BEEF-vdW on rescaled rev-vdW-DF2 geometries run on subsurface interstitial N under the Si/Ti-terminated C54-TiSi2(131) surface, axes a < b < c, the most weakly bound atom of an adsorbed layer of 9.5 N atoms/nm² (7 per cell), with the others left on the surface, most stable site up to 2.15 Å deep (remark: the same calculation in rev-vdW-DF2 missed its lab check on pure metals; the layer reconstructs the surface, and other reconstructions may be lower) finished: energy with respect to surface-adsorbed N = -0.25 eV
HSE06 ΔSCF on r2SCAN+rVV10 geometries run on amorphous Si2N2O (NH2: 1.7 nm⁻², OH: 3.4 nm⁻², NH: 3.4 nm⁻²), surface O atom (bonded to Si, and to B of the adsorbate; 1.0 Å below the adsorbate-free surface's top heavy atom) beside intact adsorbed BCl3, surface concentration Γ = 0.85 nm⁻² (remark: its lab check passed, but had no case like this; one small patch, and a learned potential made the glass; the surface is metastable, as it has a lower form; a bond of the surface opens) finished: E_B(O 1s) (adsorbate-free surface E_vac = 0, calibrated to one experimental line) = 535.94 eV, XPS chemical shift of O 1s from the substrate component = -0.37 eV
rev-vdW-DF2 run on reaction Ru(Me-amd)2(CO)2* → Ru(Me-amd)(CO)2* + Me-amd* on Ru(10-15) precovered with 11.8 H per nm², 1.69 nm² cell, Me-amd: N,N'-dimethylacetamidinate (remark: this method missed its lab check on clean surfaces' barriers; the barrier may be far too high, as the path may not begin at the reactant's lowest pose; the saddle has no imaginary mode on a rigid slab; it binds differently on the clean surface) finished: TS energy shift, covered minus clean surface, gas-referenced = 1.89 eV
r2SCAN+rVV10 on rev-vdW-DF2 geometries run on pristine (0001) surface of hexagonal La2O3, ordered monolayer of the phosphonic acid C10H6F17O3P (R-PO(OH)2 → RPO3H* + H*, R = 1H,1H,2H,2H-perfluorodecyl, H* on a surface anion) (remark: not checked against measurements; a small difference, which magnifies errors; at one density or more, protons moved, so the layer isn't quite the equation's product; at one density or more, includes a rearrangement of the surface) finished: ΔE_rxn per additional molecule for a coverage change from 2.49 to 2.99 nm⁻² (exothermic if negative) = -5.2 eV, ΔE_rxn per additional molecule for a coverage change from 2.99 to 3.74 nm⁻² (exothermic if negative) = -4.0 eV
harmonic transition-state theory on r2SCAN+rVV10//rev-vdW-DF2 run on reaction Al(EtCp)(CH3)* → Al(EtCp)* + CH3* on Al-terminated NiAl(100) (remark: the same calculation in rev-vdW-DF2 missed its lab check on barriers; an adsorbate's ring lies on the surface, and has nearly left its metal) finished: log10 of the rate constant of the forward reaction in s⁻¹ at 200 °C = 7.4, log10 of the rate constant of the forward reaction in s⁻¹ at 300 °C = 8.3, log10 of the rate constant of the forward reaction in s⁻¹ at 400 °C = 8.9, common logarithm of the rate constant of the back reaction in s⁻¹ per site, at 300 °C and unit coverages = 4.6
DFT (r2SCAN) run on zircon (ZrSiO4), phosphorus–phosphorus complex (P_{Si}–P_{Si}), lowest-energy configuration for each charge state (remark: the pair may not be bound; not checked against measurements) finished: lowest of the three principal elastic dipole components, charge +2, Fermi level pinned to the VBM (positive = lattice dilation) = -10.2 eV, middle of the three eigenvalues of the elastic dipole P, charge state q = +2, Fermi level pinned at the VBM, P > 0 for expansion = -2.2 eV, largest principal value of the elastic dipole tensor in charge state +2 with the Fermi level at the VBM (positive for lattice expansion) = -2.0 eV
r2SCAN+rVV10 run on rutile SnO2(110) bearing terminal and bridging OH at 4.7 and 4.7 nm⁻² respectively, C atom (in CH3Ga; bonded to 3 H and Ga) of the adsorbed product of the step O-H* + O-GaMe2* → (O)2GaMe* + CH4 (earlier: GaMe3 binds at O-H and loses Me as CH4), surface concentration Γ = 0.78 nm⁻² (remark: the product may have lower forms) finished: length of the C–H bond = 1.09 Å, length of the C–Ga bond = 1.94 Å, vertical offset Δz from the highest non-H atom of the pre-adsorption surface = 2.1 Å
r2SCAN+rVV10 run on (001) surface of α-PbO2-type (Pbcn) GeO2, at a water chemical potential of -1.5 eV relative to the isolated molecule at 0 K, lowest termination found (remark: this method missed its lab check) finished: γ_surf = 1.65 J m⁻²
r2SCAN+rVV10 run on amorphous Al2SiO5 network, reaction Al-O + HBr → Al-Br + H-O of one molecule with one Al-O bond, after reaction at a single typical 1.81 Å bond, target Al originally 4-fold coordinated by O, leaving O 3-fold by Al at 110° and 115° to the bond (remark: a learned potential made the glass; other bonds change too; the attacked bond doesn't fully break; the search may have missed a lower form) finished: Al–O distance (attacked atom to leaving atom) = 1.82 Å, d(Al–Br) between the attacked atom and the Br from the molecule = 2.93 Å, distance between the attacking molecule's bromine and the transferring hydrogen = 2.72 Å, separation between the departing oxygen and the hydrogen being transferred = 1.00 Å
DFT (r2SCAN) run on amorphous indium zinc oxide with an atomic In:Zn ratio of 2:1, 12 O atoms (those within 4 Å of the defect) at an O vacancy (charge 0; the missing O was bonded to 3 In and 1 Zn; nearest metals In at 1.7 Å, In at 2.2 Å, Zn at 2.3 Å, In at 2.7 Å and Zn at 3.4 Å) (remark: not checked against measurements; a learned potential made the glass; it may ionize in a larger cell) finished: initial-state contribution to the mean oxygen 1s binding-energy shift from the same atoms in the absence of the defect = 0.00 eV
r2SCAN ΔSCF on r2SCAN+rVV10 geometries run on bare (010) surface of NiSi (space group Pnma, b < a and b < c), O atom (bonded to C; O-C 1.19 Å; one of 2 alike) of intact adsorbed dicobalt hexacarbonyl tert-butylacetylene, surface concentration Γ = 0.44 nm⁻² (remark: not checked against measurements; the thin slab distorts; the surface is metastable, as it has a lower form; partly dissociated, with a bond stretched by over 18%; a bond of the surface opens) finished: ΔE_B(O 1s) + Φ(adsorbate-free surface), relative to gaseous Co2(CO)6(HC≡CtBu), O bonded to C = -4.04 eV, initial-state part of the O 1s shift (relative to O bonded to C in gaseous CCTBA, after adding the adsorbate-free surface's work function) = -1.33 eV, final-state (screening) part of the O 1s shift (relative to O bonded to C in gaseous CCTBA, after adding the adsorbate-free surface's work function) = -2.71 eV
transition-state theory on HSE06-D3(BJ)//r2SCAN+rVV10 run on α-cristobalite SiO2(101) slab with 4.9 single Si–OH groups per square nanometer of surface, reaction Ge-O-H* + TiCl4 → Ge-O-TiCl3* + HCl (next cycle's ligand exchange; following O-H* + GeCl4 → O-GeCl3* + HCl and then O-GeCl3* + H2O → O-GeCl2(OH)* + HCl and then O-GeCl2(OH)* + H2O → O-GeCl(OH)2* + HCl and then O-GeCl(OH)2* + H2O → O-Ge(OH)3* + HCl; the grafted Ge is bonded to one O of the surface), lateral cell size 1.63 nm² (remark: r2SCAN+rVV10 missed its lab check on barriers) finished: log10 of the rate constant (s⁻¹) for reaction from the adsorbed state at 300 °C = 7.5, log10 of the rate constant (s⁻¹) for reaction from the adsorbed state at 400 °C = 8.4